Simulation summary

According to rev-vdW-DF2, the band of the antisymmetric B-H stretch of BH3 bonded to Si (2 modes per cell) at the reacting site after the step B2H6(g) → BH3* + BH3(g) (at an adatom and the nearest rest atom (bare Si and bare Si)) on clean Si(111)-2×2 with adatoms (1.5 nm² cell) (remark: the product may have lower forms) has a mean length of the bonds involved in the stretch of 1.224 Å.
At the LAK level, Ni2In3 (No. 164) (r2SCAN structure) shows a (ρ₀λ)_a, constant mean free path of 13.5 ×10⁻¹⁶ Ω m², a resistivity–mean free path product for transport along c, constant-λ approximation of 21.2 ×10⁻¹⁶ Ω m² and a ρλ (constant λ, from direction-averaged σ) of 15.3 ×10⁻¹⁶ Ω m².
According to optB88-vdW//r2SCAN+rVV10, the reaction Mo(PhEt)2 → Mo(PhEt)* + PhEt* (Mo(PhEt)2 = bis(ethylbenzene)molybdenum) at a full inhibitor layer of butanethiol (bound by BuSH → C4H9S* + ½ H2; 5.6 per nm²), less one molecule per cell, on bare TiN(100) surface (1.78 nm² cell) (remark: not checked against measurements; a structure isn't fully relaxed; from a constrained structure, not a true saddle; the inhibitors move aside, over an unknown barrier; the reference layer relaxed to a lower form) has a saddle-point energy relative to the isolated reactants of 7.38 eV and an inhibitor-induced shift in transition-state energy (inhibited minus uninhibited surface, each at its best site) of 7.54 eV.
At the rev-vdW-DF2 level, the band of the antisymmetric deformation of CH3 bonded to N (the lower in wavenumber of 2 such; one mode per cell) at the reacting site after the step O-Hf(C5H5)(NMe2)2* → O-HfH(C5H5)(NMe2)* + MeN=CH2 (earlier: HfCp(NMe2)3 binds at O-H and loses NMe2 as HNMe2) on hydroxylated (101) face of α-cristobalite SiO2 with 4.9 OH nm⁻² present as single silanols (1.6 nm² cell) (remark: not checked against measurements; the product may have lower forms) shows an absolute IR intensity A per cell (E-field perpendicular to the surface) of 0.3 km/mol.
At the rev-vdW-DF2 level, ruthenocene on clean Ru(0001) (coverage 0.99 per nm², intact) (remark: partly dissociated, with a bond stretched by over 18%; at best metastable, as a reacted form is lower in r2SCAN+rVV10) shows a shortest Ru(ads)–Ru(surf) bond of 2.71 Å.
At the r2SCAN+rVV10 level, an O atom (bonded to H and C; donating an H bond to O) of intact adsorbed acetic acid on hydroxylated m-HfO2(-111) with terminal and bridging OH coverages of 2.3 and 2.3 nm⁻² (coverage 0.76 per nm²) (remark: at best metastable, as a reacted form is lower) shows a r(O-H) of 1.09 Å, a r(O-C) of 1.28 Å, a H···A contact length of the donated hydrogen bond (A = O) of 1.37 Å and a height above the topmost non-hydrogen atom of the adsorbate-free surface of 1.6 Å.
According to RPBE on rescaled PBEsol geometries, the (4 3 -1) surface of Mo (Im-3m) (unreconstructed, vicinal to (110)) (remark: not checked against measurements) has an E_vac − E_F of 4.15 eV.
According to r2SCAN, tetragonal (P42/nmc) HfO2 with Mo on 6.25% of the cation sites and compensating vacancies on 3.12% of the cation sites (stress-free, one quasi-random Hf29Mo2O64 cell) (remark: not checked against measurements; the tetragonal cell is distorted, and is tetragonal only on average) has a mean electronic dielectric constant of 4.82.
According to detailed balance with unit sticking on rev-vdW-DF2, HI adsorbed on an aluminum-terminated γ-TiAl(110) slab (remark: this method missed its lab check on binding energies) has a log10 of the desorption rate constant in s⁻¹ at 200 °C of 11.8, a log10 of the desorption rate constant in s⁻¹ at 300 °C of 12.2 and a log10 of the desorption rate constant in s⁻¹ at 400 °C of 12.4.
At the r2SCAN level, an In atom (bonded to 4 O at 2.03 to 2.18 Å) in InGaZnO4 (amorphous, quench rate = 3 K/ps) (defect-free, quenched sample 5) (remark: such values missed their lab check, which had only other elements; a learned potential made the glass) shows a quadrupole coupling constant C_Q of ¹¹⁵In of -273 MHz and an asymmetry η_Q of the quadrupole coupling tensor of 0.70.
At the LAK on r2SCAN geometries level, an O atom (bonded to 3 Ga; 3.10 Å from the defect) at interstitial H (charge -1; as a hydroxyl; nearest metals Ga at 2.4 Å, Ga at 2.4 Å, Ga at 2.8 Å, Ga at 3.2 Å and Ga at 3.4 Å) in Ga2O3 with an amorphous structure (remark: such values missed their lab check; a learned potential made the glass; metals trap two of the electrons, and in HSE06 such forms are almost never as stable as charge +1; includes a lasting rearrangement of the glass) shows an electric quadrupole coupling constant C_Q of the O-17 nucleus of 3.79 MHz.
According to r2SCAN, an O atom (bonded to 3 In and 1 Ga; 3.89 Å from the defect) at an O vacancy (charge +2; the missing O was bonded to 2 In and 2 Zn; nearest metals In at 2.0 Å, Zn at 2.3 Å, Zn at 2.3 Å, In at 3.0 Å and Zn at 3.4 Å) in amorphous In-Ga-Zn-O (In:Ga:Zn = 3:1:1) (remark: such values missed their lab check; a learned potential made the glass; includes a lasting rearrangement of the glass) has an electric quadrupole coupling constant C_Q of the O-17 nucleus of -2.93 MHz and an asymmetry η_Q of the quadrupole coupling tensor of 0.35.
According to RPBE + transition-state theory with r2SCAN vibrations, the Hf vacancy on Al/Hf-terminated CrB-type HfAl(001) (ideal cut) (remark: the same calculation in r2SCAN missed its lab check on pure metals' adatoms; its lowest form is Al vacancy plus Al on Hf's site; this ideal face wouldn't be stable in equilibrium) has a log10 of the [100]-direction defect diffusion coefficient in cm²/s at 300 °C of -14.8, a log10(δD_s / cm³ s⁻¹) at 100 °C along [100], stoichiometric crystal of -38.8, a log10(δD_s / cm³ s⁻¹) at 300 °C along [100], stoichiometric crystal of -28.3 and a log10(δD_s / cm³ s⁻¹) at 400 °C along [100], stoichiometric crystal of -25.4.
According to HSE06, the fluorine-on-oxygen substitutional defect in amorphous indium-gallium-zinc oxide (In:Ga:Zn molar ratio of 1:3:2) (at an O site originally bonded to Ga at 1.85 Å, In at 2.09 Å, In at 2.09 Å) (remark: a learned potential made the glass; not checked against measurements; one site in one model) has a trap depth E_c − E_t (+/−) of -0.21 eV.
According to HSE06, polar orthorhombic (Pca21) ZrO2 with S on 3.12% of the anion sites (stress-free, Zr32O62S2 cell) (remark: not checked against measurements) has a mean electronic dielectric constant of 4.89.
According to PBEsol, amorphous solid ZrSi2 (melt-quenched) (remark: a learned potential made the glass) has a typical Zr–Zr nearest-neighbor distance of 3.22 Å, a representative nearest-Si distance for Zr atoms of 2.67 Å and a typical Si–Si nearest-neighbor distance of 2.42 Å.
According to r2SCAN+rVV10, EtOH adsorbed on bare α-Al2O3(0001) (coverage 0.73 per nm², intact) has a net atoms-in-molecules (Bader) charge on the adsorbate of 0.00 e and a vacuum level shift ΔE_vac due to adsorption of -0.53 eV.
At the HSE06 level, B on C's site next to B on C's site in 4H-SiC (P63mc) (4H polytype, charge -1, spin 1/2, on the quasi-cubic site of C and the quasi-cubic site of C, about Cs symmetry, nucleus: B with 4 Si at 1.92 to 1.96 Å, part of the defect and with the most spin, mean of 2 alike) shows a boron-11 quadrupole coupling constant (QCC) of 1.43 MHz, an asymmetry of the EFG tensor of 0.21, a net unpaired spin inside the atomic Voronoi polyhedron of 0.235 electrons, an integrated s spin density inside the atomic PAW sphere of 0.010 electrons and a local p-channel spin population (PAW-sphere projection) of 0.138 electrons.
At the rev-vdW-DF2 level, the elementary step BH2OC(CF3)(CHC(CF3)(O))* → BHOC(CF3)(CHC(CF3)(O))* + H* over the Ir(211) slab (remark: the barrier may be far too high, as the path may not begin at the reactant's lowest pose) shows a B-H bond length in the transition state (breaking bond) of 1.75 Å, a magnitude of the imaginary vibrational wavenumber at the saddle point, slab kept rigid of 311 cm^-1, a total net Bader charge of the adsorbed species in the TS geometry of -0.60 e and a zero-point energy correction to the forward activation energy of -0.08 eV.
At the transition-state theory on r2SCAN+rVV10 level, the reaction [S]* + Mo(C6H6)2 → [S]Mo(C6H6)* + C6H6 at a full inhibitor layer of butanethiol (bound by BuSH → C4H9* + S* + ½ H2; 2.7 per nm²) on clean (110) surface of tungsten (1.48 nm² cell, gas at 10 Pa) (remark: not checked against measurements; a structure isn't fully relaxed; an unconfirmed saddle; with estimated vibrations) shows a log10 of the net rate per site in s⁻¹ at 150 °C, for this reaction in the absence of competing ones of -18.4, a log10 of the net rate per site in s⁻¹ at 250 °C, for this reaction in the absence of competing ones of -15.0 and a log10 of the net rate per site in s⁻¹ at 350 °C, for this reaction in the absence of competing ones of -12.7.
At the PBEsol on r2SCAN geometries level, vacancy-mediated migration of Ti in TaN (No. 187) (on Ta's site, paired with a vacancy of Ta) (remark: not checked against measurements) shows a solute–vacancy binding energy (positive = attractive) of 0.07 eV.
At the B3LYP-D4/C-PCM level, TS2 for cleavage of the Y–O bond of the Y2O3 model cluster Y(OH)2(H2O)-OY(OH)2(H2O) by HF in water (3 further explicit waters, etchant at 1 mol/L, a path on which the metal first binds the new group; at this point: Y-O breaks) shows a length of the Y–O bond to the leaving group of 3.126 Å and a magnitude of the imaginary frequency ν‡ of 96 cm^-1.
At the LAK on r2SCAN geometries level, a Ga atom (bonded to 5 O; 3.02 Å from the defect) at an O vacancy holding one H (charge -1; as H on metal; the missing O was bonded to 3 In and 1 Ga; nearest metals In at 1.6 Å, In at 1.7 Å, In at 2.5 Å, In at 3.3 Å and In at 3.4 Å) in amorphous In-Ga-Zn-O (In:Ga:Zn = 4:1:1) (remark: such values missed their lab check; a learned potential made the glass; it may ionize in a larger cell; metals trap two of the electrons, and in HSE06 such forms are almost never as stable as charge +1; the sign means little, as η is near 1) shows a quadrupole interaction constant C_Q of the ⁷¹Ga nucleus of 5.9 MHz.
At the rev-vdW-DF2 level, BC on Si-terminated MnP-type RhSi(011), axes b < a < c (remark: this method missed its lab check) shows a formation energy w.r.t. BH3(g) + CH4(g) + H2(g) of 1.94 eV.